[GGA-PBEsol] Ag5AuSn4Sb4 (P-1): mean Au–neighbor distance (7 nearest neighbors) = 2.837 Å, mean Ag–neighbor distance (7 nearest neighbors) = 2.851 Å
[HISS] Cu2BiO4 (C2/c), Pb substituting for Bi, 1 in 4: net spin magnetic moment per cell = 3 Bohr magnetons, largest atomic spin magnetic moment = 0.711 Bohr magnetons
[GGA-PBEsol] Ca2CuO3 (Immm), Pt substituting for Cu, 20% Pt (remark: doubtful: the average over energy may be far from the value at the Fermi level itself, and can even change the other way): density of states N(E) averaged over approximately E_F ± 0.4 eV = 0.119 states/eV per atom
[LMBJ] magnesium orthosilicate (No. 164), Cu_Mg center (site 2 of 2), 1 in 12: net spin magnetic moment per cell = 1 Bohr magnetons, largest atomic spin magnetic moment = 0.820 Bohr magnetons
[MACE-MPA-0 (machine-learned potential)] TaRh2Ni (I4/mmm): lowest ω_opt(Γ) (< 0 if imaginary) = 108.4 1/cm
[HSE] Ti8N3O (No. 12), Se_N center (site 1 of 2), 1 in 9: density of states N(E) averaged over approximately E_F ± 0.4 eV = 0.427 states/eV per atom
[GGA-PBEsol] A15 trimolybdenum silicide, Cd_Si center, 25% Cd: density of states N(E) averaged over approximately E_F ± 0.4 eV = 0.479 states/eV per atom
[r²SCAN] CaF2 (Fm-3m), (311) surface, 6.5 Å film: conduction band minimum below the vacuum level = 1.4 eV
[r²SCAN+D3(BJ)-ATM] orthorhombic AGS (010), 4.0 Å film: conduction band minimum below the vacuum level = 3.5 eV
[HSE06+D3] PoHgSe2 (No. 12), sheet, 3 layers: calculated band gap = 1.2 eV
[HSE] In3CuCa3Si2 (10-10) (No. 189), 12.5 Å film: vacuum work function = 3.1 eV
[HSE] β-molybdenum digermanide: density of states N(E) averaged over approximately E_F ± 0.4 eV = 0.116 states/eV per atom
[r²SCAN] NiZnMg2O4 (No. 6): largest atomic spin magnetic moment = 1.649 Bohr magnetons
[r²SCAN] Fe2HfSr3O9 (No. 164): magnetization M = 0.5 μ_B/atom
[WC] Cu6Pd5Fe (001) (No. 71), 17.2 Å film (remark: doubtful: it includes the strain energy of another functional's geometry): surface energy σ = 1.9 J m⁻²
[SCAN] In3AlN3As (No. 6): density of states N(E) averaged over approximately E_F ± 0.4 eV = 0.078 states/eV per atom
[r²SCAN] Sc2Zr2BiAs (I4mm), Pb substituting for Bi, 1 in 5: a-axis lattice constant = 4.097 Å, lattice parameter c = 15.77 Å, avg. dopant–NN distance (9 neighbors) = 3.019 Å, relative change in mean atomic volume = -0.011 %
[PET-OMAD-S (machine-learned potential)] TaZr3C2N2 (No. 166): elastic stiffness c44 = 181.8 GPa, Poisson's ratio (Voigt–Reuss–Hill average) = 0.254, longitudinal sound velocity v_l (polycrystalline) = 7.013 km s⁻¹, polycrystalline transverse sound velocity = 4.025 km s⁻¹, Debye temperature Θ_D from the average sound velocity = 585.0 K
[GGA-PBEsol] Ag3RbTe2 (110) (No. 12), 4.3 Å film: calculated band gap = 1.9 eV
[GGA-PBEsol] WSTe, sheet: calculated largest spacing between adjacent energy levels near the Fermi level = 1.282 eV, calculated electronic gap between occupied and empty levels = 1.282 eV
[GGA-PBEsol] Ni2Pd (No. 71): density of states N(E) averaged over approximately E_F ± 0.2 eV = 1.625 states/eV per atom, average electron speed at the Fermi level = 2.493 10⁵ m/s, spin polarization ratio near the Fermi energy = -80.46 %, largest atomic spin magnetic moment = 0.724 Bohr magnetons
[LDA+SOC] Nb4GeC2Sb (No. 187): density of states N(E) averaged over approximately E_F ± 0.4 eV = 0.464 states/eV per atom
[HSE03] ZnIn2Se4, sheet (remark: doubtful): ionisation energy = 6.8 eV
[DFT-LDA] Zn4IrY5 (110) (No. 123), 4.9 Å film (remark: doubtful: it includes the strain energy of another functional's geometry): surface energy σ = 1.5 J m⁻²
[r²SCAN] Ti4PdNi3 (No. 8) (remark: doubtful: it includes the strain energy of another functional's geometry): E_f = -0.4 eV atom⁻¹
[GGA-PBEsol] WRh2O6 (001) (No. 136), 13.5 Å film: vacuum work function = 4.4 eV
[GGA-PBEsol] Hf5TaC4N2 (P-3m1), Na substituting for Hf (site 3 of 3), 1 in 15: energy of substitution = 3.9 eV
[HSE06@PBE] ordered In0.25Ga0.75P0.5As0.5 (010) (No. 8), 6.0 Å film: calculated band gap = 1.0 eV
[r²SCAN+D3(BJ)-ATM] Mo2W3Nb3 (No. 71): atomic volume = 16 Å³/atom
[r²SCAN+D3(BJ)] ordered Sn0.125Si0.875C (No. 5), neutral V_Si center (site 4 of 4), 48-atom cell: net spin magnetic moment per cell = 2 Bohr magnetons, largest atomic spin magnetic moment = 0.454 Bohr magnetons
[HSE12s] PoSe3 (001) (No. 229), 17.6 Å film: calculated band gap = 0.0 eV
[HSE] CuNi2GeO6 (R3) (remark: doubtful): largest atomic spin magnetic moment = 1.695 Bohr magnetons